DFT results

Q: What does LAK ΔSCF on r²SCAN geometries give for a hydroxyl's O at interstitial H (charge +1) in amorphous In-Ga-Zn oxide (In:Ga:Zn = 10:1:1) (remark: a learned potential made the glass; some sites aren't minima in HSE06; some sites include a lasting rearrangement of the glass)?
A: The 1σ scatter in ΔE_B(O 1s) over 28 sites is 0.40 eV.

Task: estimate the rev-vdW-DF2 result for the elementary step *HfNF → *HfN + *F over Hf/N-terminated HfN(100) (remark: this method missed its lab check).
Answer: barrier height from the adsorbed reactant to the transition state 1.11 eV

Q: What does PBEsol ΔSCF on r²SCAN+rVV10 geometries give for an O atom (bonded to 3 Al of the surface) of reacted H2O2 (split into H2O (on Al) and O (on Al)) on pristine Al(111) (coverage 0.91 × 10¹⁴ cm⁻²) (remark: its lab check passed, but had no case like this; other products may be lower)?
A: The O 1s core-level binding energy relative to E_F (calibrated against one experimental peak) is 531.17 eV.

Task: estimate the HSE06 on r²SCAN geometries result for a Zn atom (with a share of the trapped electrons; neighbours O at 2.00, 2.09 and 2.17 Å; nearest metal Ga at 2.44 Å; 5.45 Å from the defect) at an O vacancy holding one H (charge -1; as H on metal; the missing O was bonded to 2 Ga and 1 Zn; nearest metals Zn at 1.7 Å, Ga at 1.9 Å, Zn at 2.5 Å, Zn at 3.0 Å and Ga at 3.1 Å) in a-Ga-Zn-O (cation ratio Ga:Zn = 1:1) (remark: such values missed their lab check; a learned potential made the glass; metals trap two of the electrons; includes a lasting rearrangement of the glass).
Answer: ⁶⁷Zn quadrupolar coupling constant C_Q -22.4 MHz and EFG asymmetry parameter η 0.29

Task: estimate the rev-vdW-DF2 on r²SCAN+rVV10 geometries result for one Hf atom on suspended single-layer 1T-HfSe2 with a closest-spaced pair of V_Se, one per face (remark: the same calculation in r2SCAN+rVV10 missed its lab check; the empty opening is metastable).
Answer: E_sheet + E_free atom − E_sheet+atom at the most stable site 5.05 eV, ΔE_TS for atom permeation, referenced to the gas-phase atom -3.90 eV, energy at the most stable site relative to an adatom on the pristine sheet -0.37 eV and transition-state energy of through-layer migration, adatom on the pristine layer as reference 0.78 eV

Task: estimate the r²SCAN result for Li interstitial at the perfect screw (0°) dislocation in SiC (F-43m) (Burgers vector 1/2⟨110⟩, line along ⟨110⟩, core structure: glide set, reconstructed with a double period, one defect per 12.3 Å of line) (remark: not checked against measurements).
Answer: charge transition level ε(+1/0) at the dislocation core, relative to the bulk VBM 1.18 eV and charge transition level ε(0/-1) at the dislocation core, relative to the bulk VBM 1.69 eV

Task: estimate the HSE06 result for interstitial C near the interface of SiO2 on 4H-SiC(1-100) (1.1 Å into the amorphous SiO2 from interface 1, bonded to 1 C + 1 O at charge +2, bonded to 1 O at charge -2) (remark: one site in one model; includes a wider rearrangement of the stack; its rebonding leaves an atom further out short of a bond; this method missed its lab check).
Answer: vertical transition level for charge +1 to 0 above the VBM of 4H-SiC 2.15 eV, E_relax after vertical transition (+1 → 0) 0.65 eV and mass-weighted atomic displacement on charge capture or emission, ΔQ (+1/0) 1.6 amu^½ Å

Q: What does HSE06 give for Re substituting for Si in α-quartz SiO2 (charge +2, spin 1/2, about C2 symmetry, nucleus: Si with 4 O at 1.58 to 1.72 Å, 3.27 Å from the atom with the most spin, mean of 2 alike) (remark: the isotropic part lacks core polarization)?
A: The A_iso(²⁹Si) is -11.2 MHz and the b(²⁹Si) (A∥ = a + 2b) is -1.50 MHz.

Q: What does r²SCAN+rVV10 give for a surface Al atom (bonded to 3 N, and to C of the adsorbate; 1.7 Å below the adsorbate-free surface's top heavy atom) beside intact adsorbed InMe3 on AlN(0001) with 3/4 ML of F (1 ML = one per top-layer Al atom) (coverage 1.00 × 10¹⁴ cm⁻²) (remark: the slab has an unscreened polarization field; partly dissociated, with a bond stretched by over 18%; at best metastable, as a reacted form is lower; a bond of the surface opens)?
A: The smallest bonded Al–N distance is 1.91 Å, the largest bond length d(Al–N) is 1.94 Å and the bond length between surface Al and adsorbate C is 2.00 Å.

Task: estimate the HSE06 on r²SCAN geometries result for an O atom (of a hydroxyl; neighbours Zn at 1.99 Å (which has 4 O), Zn at 2.14 Å (5 O), In at 2.39 Å (6 O); H at 0.975 Å; 0.97 Å from the defect) at interstitial H (charge -1; as a hydroxyl; nearest metals Zn at 2.4 Å, In at 2.5 Å, Zn at 2.6 Å, In at 2.7 Å and Zn at 2.7 Å) in amorphous In-Zn oxide (In:Zn = 1:2) (remark: such values missed their lab check; a learned potential made the glass; it may ionize in a larger cell; metals trap two of the electrons, and in HSE06 such forms are almost never as stable as charge +1).
Answer: ¹⁷O quadrupolar coupling constant C_Q -6.37 MHz and EFG asymmetry parameter η 0.18

Q: What does RPBE give for W diffusion in bulk hcp Ru (remark: the same calculation in r2SCAN missed its lab check)?
A: The Q (formation + migration) is 4.90 eV.

Task: estimate the HSE06 on r²SCAN geometries result for an O atom (bonded to 4 Zn at 1.94 to 1.99 Å) in a-Ga-Zn-O (cation ratio Ga:Zn = 1:5) (melt-quench model no. 7, without defects) (remark: such values missed their lab check; a learned potential made the glass).
Answer: ¹⁷O quadrupolar coupling constant C_Q 2.14 MHz